1. CuScO2, doped with 10^19.6 cm⁻³ Mg, grown at 350 °C with anion share 1 and copper share 1 and 10^−0.5 bar of hydrogen, annealed at 350 °C: VASP (PBEsol with hybrid band edges) (remark: hydrogen from H2 or its compound with the anion, whichever gives it the lower chemical potential) acceptor level E$_{A}$ 0.256 eV
2. Ba$_{5}$Nb$_{2}$O$_{9}$(O$_{2}$) [No. 8]: r²SCANh calculated band gap 4.16 eV
3. (102) LiLaSb$_{2}$ surface [No. 129]: PET-MAD (on structures that it relaxed, not DFT) MLIP activation barrier E$_{a}$ for NH$_{3}$ dissociation from the gas phase at MLIP-optimized geometries 0.00 eV, energy barrier for NH$_{3}$(ads) dissociation from a machine learning force field (MLFF), with structures optimised by the same model 0.84 eV
4. (010) Na$_{3}$Ca$_{2}$TaO$_{6}$ surface [No. 70]: r²SCAN+rVV10 surface formation energy 0.94 J/m^2